## rhombohedral Cd$_2$AsI in R3m
GGA-PBEsol results
formation enthalpy: -0.3 eV per atom